Calculated properties

1. OH-terminated amorphous HfO2 (6.7 OH nm⁻²), reaction O-H* + HfCp(OMe)3 → O-Hf(C5H5)(OMe)2* + MeOH (HfCp(OMe)3 = (cyclopentadienyl)trimethoxohafnium) at a full inhibitor layer of bis(dimethylamino)dimethylsilane (bound by SiMe2(NMe2)2 + H* → SiC4H12N* + C2H7N; 1.7 per nm²), 1.19 nm² slab cell, gas phase at 10 Pa: transition-state theory on HSE06-D3(BJ)//r2SCAN+rVV10 (remark: not checked against measurements; from a constrained structure, not a true saddle; includes a rearrangement of the surface; one patch of a glass that a learned potential made; the top may be a constrained point on the way into the layer; with estimated vibrations) log10 of the first-order rate constant for reaction of the adsorbed species, in s⁻¹, at 250 °C 0.5
2. bare (100) face of TiN, reaction Mo(CO)6 → Mo(CO)5* + CO* at a full inhibitor layer of 2,2,6,6-tetramethyl-3,5-heptanedione (enol) (bound by Hthd → C11H19O2* + ½ H2; 1.7 per nm²), 1.78 nm² slab cell, gas phase at 10 Pa: transition-state theory on r2SCAN+rVV10 (remark: not checked against measurements; an unconfirmed saddle; with estimated vibrations) log10 of the backward rate constant (s⁻¹) at 250 °C 10.6